Calculated properties

bilayer of WSSe (Se-W-S from the bottom) on MoSe2 midway between AbA BaB and AbA CbC stacking, sites lettered from the bottom, anions in capitals, strained to a common lattice
functional: LDA
remark: not checked against measurements
E − E(AbA BaB): 33.67 meV per unit cell
distance from the top atomic plane of the lower layer to the bottom atomic plane of the upper layer: 3.271 Å
electrostatic potential of the top vacuum region relative to the bottom one: -650.4 mV